Simulation summary

a NaYTl₂Cl₆(112̄0) slab [R3̄, No. 148] (11.3 Å thick) was studied in r2SCAN, where its E_vac − E_VBM equals 7.10 eV. A neutral zirconium vacancy (VZr) (site 2 of 2) in zirconium diselenide (ZrSe₂) [P6₃/mmc, No. 194] (supercell of 36 atoms) was studied in HSE06+D3(BJ), where its computed highest occupied to lowest unoccupied eigenvalue gap equals 0.044 eV. Within PBEsol, a neutral phosphorus vacancy (VP) in In₂GaP₂As [P3̄m1, No. 164] (supercell of 24 atoms) is found to have an average outward relaxation of the first-neighbor shell around the defect of 0.127 angstrom and a max. displacement of host atoms of 0.189 angstrom. Within r2SCAN, substitutional selenium on the sulfur site (SeS) (site 2 of 3) in a sheet of ordered WS₁.₅Te₀.₅ (dopant: Se, 4.17%) (remark: doubtful) is found to have an E_vac − E_CBM of 4.37 eV.